PBEsol predicts that TaZn2 (space group I4/mmm) has a polycrystalline transverse sound velocity of 2.473 km s⁻¹ and a Debye temperature from elastic constants of 334.4 K.
HSE06 gives La2AuSi (space group Pmmm) a polycrystalline transverse sound velocity of 1.527 km s⁻¹ and a Debye temperature from elastic constants of 172.7 K.
PBEsol gives BaSrCaAs2 (space group Cmc2_1) a polycrystalline transverse sound velocity of 2.043 km s⁻¹ and a Debye temperature from elastic constants of 212.0 K.
PET-MAD-S 1.6 (machine-learned potential) gives ordered Sr0.5Ca0.5Mg2PAs (space group Cm) a polycrystalline transverse sound velocity of 3.638 km s⁻¹ and a Debye temperature from elastic constants of 417.9 K.
PET-OMat-S (machine-learned potential) predicts that Ta3CrMo2Co3Pt3 (space group P-1) has a polycrystalline transverse sound velocity of 2.669 km s⁻¹ and a Debye temperature from elastic constants of 363.8 K.
r2SCAN predicts that ordered ZnS0.8Te0.2 (space group Imm2) has a polycrystalline transverse sound velocity of 2.696 km s⁻¹ and a Debye temperature from elastic constants of 323.9 K.
PBEsol predicts that SnHfSi2O8 (space group Cmm2) has a polycrystalline transverse sound velocity of 4.458 km s⁻¹ and a Debye temperature from elastic constants of 685.7 K.
PBEsol predicts that NaAuPbSe2 (space group P2/c) has a polycrystalline transverse sound velocity of 1.266 km s⁻¹ and a Debye temperature from elastic constants of 141.2 K.